DFT results

At the PBE level, I (P3121) shows a net magnetic moment of 0.00 μB/atom.

According to r²SCAN+D4, butter of arsenic (P212121) has a density of 2.65 g/cm³ and an energy above competing phases of -167 meV/atom.